HSE06 ΔSCF on r²SCAN+rVV10 geometries predicts that a C atom (in C10H14IrO4; bonded to 3 H and C; one of 4 alike) of the adsorbed product of the step O-H* + Ir(acac)3 → O-Ir(acac)2* + Hacac on hydroxylated monoclinic HfO2(-111), with 2.3 terminal OH and 2.3 bridging OH per nm² (coverage 0.76 per nm²) (remark: its lab check passed, but had no case like this; the product may have lower forms) has a C 1s binding energy (referenced to the vacuum level of the adsorbate-free surface, calibrated to one measured line) of 290.26 eV.
PBEsol ΔSCF on r²SCAN+rVV10 geometries gives a C atom (in C5H5MgO3; bonded to H, 2 C and Mg) of the adsorbed product of the step O-Mg(C5H5)* + O3 → O-Mg(C5H5O3)* (earlier: MgCp2 binds at O-H and loses Cp as CpH) on α-cristobalite SiO₂(101) slab with single (Q3) silanols at a coverage of 4.9 nm⁻² (adsorbate coverage of 0.61 per nm²) (remark: its lab check passed, but had no case like this; the product may have lower forms) a C 1s binding energy (referenced to the vacuum level of the adsorbate-free surface, calibrated to one measured line) of 288.53 eV.